DFT results

amorphous-phase In$_2$O$_3$, In atom (bonded to 5 O; 3.37 Å from the defect) at an O vacancy (charge +2; the missing O was bonded to 3 In; nearest metals In at 2.1 Å, In at 2.5 Å, In at 3.3 Å, In at 3.4 Å and In at 3.5 Å)
functional: HSE06 on r2SCAN geometries
remark: such values missed their lab check, which had only other elements; a learned potential made the glass; includes a lasting rearrangement of the glass
quadrupole coupling C_Q of ¹¹⁵In: 308 MHz

amorphous oxide with a metal composition of In:Ga:Zn = 10:1:1, In atom (bonded to 5 O at 2.04 to 2.25 Å), defect-free, melt-quenched sample 4
functional: r2SCAN
remark: such values missed their lab check, which had only other elements; a learned potential made the glass
quadrupole coupling C_Q of ¹¹⁵In: 390 MHz
field-gradient asymmetry η: 0.29

amorphous oxide with a metal composition of In:Ga:Zn = 2:1:1, In atom (bonded to 6 O; 3.96 Å from the defect) at interstitial H (charge -1; as H on metal; nearest metals In at 1.9 Å, In at 2.0 Å, Ga at 3.2 Å, Ga at 3.3 Å and In at 3.3 Å)
functional: HSE06 on r2SCAN geometries
remark: such values missed their lab check, which had only other elements; a learned potential made the glass; usually not the lowest form at this charge
quadrupole coupling C_Q of ¹¹⁵In: -201 MHz

amorphous oxide with a metal composition of In:Ga:Zn = 5:1:6, In atom (bonded to 6 O at 2.11 to 2.29 Å), defect-free, melt-quenched sample 2
functional: LAK on r2SCAN geometries
remark: such values missed their lab check, which had only other elements; a learned potential made the glass
quadrupole coupling C_Q of ¹¹⁵In: -109 MHz

amorphous InGaZnO4 (cooled at 270 K/ps), In atom (bonded to 5 O at 2.04 to 2.25 Å), defect-free, quenched sample 3
functional: LAK on r2SCAN geometries
remark: such values missed their lab check, which had only other elements; a learned potential made the glass
quadrupole coupling C_Q of ¹¹⁵In: -212 MHz

amorphous oxide with a metal composition of In:Ga:Zn = 2:1:2, In atom (bonded to 6 O; 3.58 Å from the defect) at an O vacancy (charge 0; the missing O was bonded to 1 In, 1 Ga and 1 Zn; nearest metals Ga at 1.5 Å, Zn at 1.6 Å, In at 2.2 Å, Zn at 3.3 Å and Zn at 3.4 Å)
functional: LAK on r2SCAN geometries
remark: such values missed their lab check, which had only other elements; a learned potential made the glass
quadrupole coupling C_Q of ¹¹⁵In: -192 MHz

amorphous oxide with a metal composition of In:Ga:Zn = 3:1:2, In atom (bonded to 5 O; 3.25 Å from the defect) at interstitial H (charge -1; as a hydroxyl; nearest metals Ga at 2.4 Å, In at 2.6 Å, Zn at 2.7 Å, In at 2.7 Å and In at 2.9 Å)
functional: r2SCAN
remark: such values missed their lab check, which had only other elements; a learned potential made the glass; metals trap two of the electrons, and in HSE06 such forms are almost never as stable as charge +1; includes a lasting rearrangement of the glass
quadrupole coupling C_Q of ¹¹⁵In: 210 MHz
field-gradient asymmetry η: 0.81

amorphous oxide with a metal composition of In:Ga:Zn = 4:1:1, In atom (bonded to 5 O; 3.57 Å from the defect) at interstitial H (charge -1; as H on metal; nearest metals In at 1.8 Å, In at 2.0 Å, In at 2.4 Å, In at 3.2 Å and In at 3.6 Å)
functional: r2SCAN
remark: such values missed their lab check, which had only other elements; a learned potential made the glass; the structure isn't a minimum in HSE06; usually not the lowest form at this charge; includes a lasting rearrangement of the glass
quadrupole coupling C_Q of ¹¹⁵In: 200 MHz
field-gradient asymmetry η: 0.80

amorphous oxide with a metal composition of In:Ga:Zn = 4:2:3, In atom (bonded to 5 O at 2.01 to 2.33 Å), defect-free, melt-quenched sample 1
functional: r2SCAN
remark: such values missed their lab check, which had only other elements; a learned potential made the glass; the sign means little, as η is near 1
quadrupole coupling C_Q of ¹¹⁵In: -275 MHz
field-gradient asymmetry η: 0.98

amorphous In-Zn oxide (In:Zn = 1:2), In atom (bonded to 5 O; 2.27 Å from the defect) at an O vacancy (charge +2; the missing O was bonded to 1 In and 3 Zn; nearest metals In at 2.3 Å, Zn at 2.4 Å, Zn at 2.5 Å, Zn at 2.7 Å and Zn at 3.3 Å)
functional: LAK on r2SCAN geometries
remark: such values missed their lab check, which had only other elements; a learned potential made the glass
quadrupole coupling C_Q of ¹¹⁵In: 214 MHz

a-In-Zn-O (cation ratio In:Zn = 2:1), In atom (bonded to 6 O; 2.60 Å from the defect) at interstitial H (charge +1; as a hydroxyl; nearest metals In at 2.6 Å, In at 2.6 Å, Zn at 2.7 Å, Zn at 2.8 Å and Zn at 3.0 Å)
functional: LAK on r2SCAN geometries
remark: such values missed their lab check, which had only other elements; a learned potential made the glass; includes a lasting rearrangement of the glass
quadrupole coupling C_Q of ¹¹⁵In: 232 MHz

amorphous oxide with a metal composition of In:Ga:Zn = 3:1:1, In atom (with a share of the trapped electrons; neighbours O at 2.01, 2.15, 2.17 and 2.36 Å; nearest metal Ga at 2.63 Å; 1.63 Å from the defect) at an O vacancy holding one H (charge -1; as H on metal; the missing O was bonded to 2 In and 2 Zn; nearest metals Ga at 1.6 Å, In at 1.6 Å, Zn at 2.1 Å, Ga at 3.2 Å and Zn at 3.4 Å)
functional: r2SCAN
remark: such values missed their lab check, which had only other elements; a learned potential made the glass; it may ionize in a larger cell; metals trap two of the electrons, and in HSE06 such forms are almost never as stable as charge +1
quadrupole coupling C_Q of ¹¹⁵In: 201 MHz
field-gradient asymmetry η: 0.56

a-In-Ga-O (cation ratio In:Ga = 3:1), In atom (bonded to 6 O; 3.94 Å from the defect) at interstitial H (charge +1; as a hydroxyl; nearest metals Ga at 2.3 Å, In at 2.6 Å, In at 2.8 Å, In at 3.0 Å and In at 3.0 Å)
functional: HSE06 on r2SCAN geometries
remark: such values missed their lab check, which had only other elements; a learned potential made the glass
quadrupole coupling C_Q of ¹¹⁵In: 167 MHz

a-In-Ga-O (cation ratio In:Ga = 1:1), In atom (bonded to 4 O; 1.82 Å from the defect) at an O vacancy holding one H (charge -1; as H on metal; the missing O was bonded to 3 In and 1 Ga; nearest metals Ga at 1.7 Å, In at 1.8 Å, In at 2.5 Å, Ga at 3.6 Å and Ga at 3.7 Å)
functional: HSE06 on r2SCAN geometries
remark: such values missed their lab check, which had only other elements; a learned potential made the glass; metals trap two of the electrons, and in HSE06 such forms are almost never as stable as charge +1
quadrupole coupling C_Q of ¹¹⁵In: 315 MHz